DFT results

crystal  case  theory  remark  lower limit of log10 of the uptake rate on Ru(0001) over that on SiO2 (150 °C)  lower limit of log10 of the uptake rate on Ru(0001) over that on SiO2 (250 °C)  upper limit of log10 of the uptake rate on Ru(0001) over that on SiO2 (150 °C)  upper limit of log10 of the uptake rate on Ru(0001) over that on SiO2 (250 °C)
bare Ru(0001) versus amorphous SiO2 with 4.1 OH per nm²  initial uptake of tricarbonyl(1,3-cyclohexadiene)ruthenium after the inhibitor (dimethylamino)trimethylsilane (100 Pa; a full layer wherever it stays), precursor at 10 Pa  transition-state theory on rev-vdW-DF2//r2SCAN+rVV10 (no better than guessing on published processes)  this method missed its lab check on sticking probabilities; first steps on ideal surfaces, not a film's selectivity; one patch of a glass that a learned potential made; the limits are for a further step that takes 1 s or no time; the slab has a lower form; this approach missed its lab check on selectivity; uptake on Ru(0001) is rough; uptake on SiO2 is rough  22.5  17.8  53.6  43.3